{"compound": "ditantalum silicide (Ta2Si)", "space_group": "I4/mcm", "method": "DFT (r2SCAN)", "average QTAIM charge of Ta [e]": 0.69, "average QTAIM charge of Si [e]": -1.37}
{"compound": "Zr6NiGa2", "space_group": "P-62m", "method": "DFT (r2SCAN)", "average QTAIM charge of Zr [e]": 0.89, "average QTAIM charge of Ni [e]": -2.02, "average QTAIM charge of Ga [e]": -1.65}